Sc₂HfZn₆ in P6/mmm, #191, (10-10) surface plane, 19.3 Å thick film | r2SCAN+SOC | specific surface energy: 1.65 J/m2